{"formula": "IrO2", "sg": "P4_2/mnm, No. 136", "case": "Mg diffusion via vacancies, substitutional on the Ir site, paired with V_Ir", "xc": "DFT (r2SCAN)", "remark": "not checked against measurements; a structure wasn't relaxed in its final electronic state; activation energies built on it missed their lab check", "migration barrier (along [1-10]) [eV]": 5.07, "upper bound on the migration barrier (in all three dimensions) [eV]": 5.20, "top of the highest hop in which the guest moves (above the lowest guest-vacancy pair) [eV]": 3.09}